First-principles data

cubic O2 W1(110) [Fm-3m], film 8.6 angstroms in thickness by r2SCAN => vacuum work function 4.07 eV; vs measured: O2 W1 (P21/c): work function = 4.95 eV
rhombohedral Al1 Au4 Mg1 Zn2(10-10) [R-3m], film 5.2 angstroms in thickness by HSE06 => vacuum work function 4.54 eV
hexagonal Ba1 Cu1 Si1(11-20) [P-6m2], film 6.2 angstroms in thickness by AM05 => vacuum work function 2.17 eV
Ge1 Sb1 Te3, tellurium-site sulfur (next to 1 Ge and 2 Sb) in a sheet, x_S = 8.33% by r2SCAN+SOC (remark: doubtful) => vacuum work function 5.13 eV
trigonal Cu1 In2 Ni1 Pd1(11-20) [P3m1], film 8.6 angstroms in thickness by TM => vacuum work function 4.44 eV
Pt1 S2 Se4 Ta2, selenium-site phosphorus (3-fold site) in a sheet, x_P = 25% by PBEsol (remark: doubtful) => vacuum work function 5.44 eV
monoclinic Hf3 S10 V2 [C2/m], nanosheet, 1L by LDA => vacuum work function 6.21 eV
Au3 Cu1 Hf2, (110) surface slab, approximately 7 Å thick, with Pd on the outermost Au sites by HSE06 => vacuum work function 4.17 eV
Ca1 In2 Pd1, (001) surface slab, approximately 8 Å thick, with Cd on the outermost In sites by PBEsol => vacuum work function 3.92 eV
hexagonal Cu2 Nb1(11-20) [P6/mmm], film 4.2 angstroms in thickness by PBEsol => vacuum work function 4.75 eV
Ta3Nb2VC6 [C2/m], (010) surface, 14.0 Å film by r2SCAN+SOC => vacuum work function 3.79 eV
TaPd2Zn [P4/mmm], (110) surface, 4.0 Å film by r2SCAN => vacuum work function 4.38 eV